Calculated properties

Within DFT (PBEsol), BaPbAlTaO6 in F-43m is found to have a formation energy of -2.72 eV/atom.

Within DFT (r2SCAN), Ge4S2SeTe in Pm (remark: doubtful: it includes the strain energy of another functional's geometry) is found to have a formation energy of -0.15 eV/atom.

Within DFT (PBE), rutile GeO2 in P42/mnm is found to have a formation energy of -1.59 eV/atom. When it is measured, the formation enthalpy is -580 kJ/mol (α, tetragonal).

Within DFT (PBEsol), Ru3IrO8 in P2/m is found to have a formation energy of -1.10 eV/atom.

the Ba-Pb compound BaPb in Cmcm was studied in DFT (PBE), where its formation energy equals -0.61 eV/atom. Experimentally, it has a formation enthalpy of -150 kJ/mol.

Within PET-MAD-S 1.6 (machine-learned potential), In4PN3 in P-43m is found to have a formation energy of -0.06 eV/atom.

SrCaScVO6 in I-4 was studied in LAK (remark: doubtful: it includes the strain energy of another functional's geometry), where its formation energy equals -3.28 eV/atom.

Within DFT (PBEsol), wurtzite magnesium selenide in P63mc is found to have a formation energy of -1.22 eV/atom. In the lab, MgSe (phase not stated) shows a formation enthalpy of -65.2 kcal/mol (298 K).

Within DFT (PBEsol), PdNiGeSi in P21/m is found to have a formation energy of -0.51 eV/atom.

Within SevenNet-l3i5 (machine-learned potential), SnGeO4 in Cmmm is found to have a formation energy of -1.58 eV/atom.

CrPI in R3m was studied in DFT (PBE) (remark: doubtful: it includes the strain energy of another functional's geometry), where its formation energy equals 0.09 eV/atom.

Within DFT (PBEsol), a two-dimensional (2D) nanosheet of Sn4S4TeSe3 is found to have a formation energy of -0.32 eV/atom.

W2As2IBr in Pm was studied in DFT (r2SCAN) (remark: doubtful: it includes the strain energy of another functional's geometry), where its formation energy equals 0.12 eV/atom.

Within PET-OMAD-S (machine-learned potential), SnGeS2 in Pmc21 (remark: doubtful: it includes the strain energy of another functional's geometry) is found to have a formation energy of -0.40 eV/atom.

Within DFT (PBE), the Co-Pt-Cu compound Co3Pt2Cu3 in P-4m2 is found to have a formation energy of -0.01 eV/atom.

NbWSi4 in Cmmm was studied in MACE-MPA-0 (machine-learned potential), where its formation energy equals -0.42 eV/atom.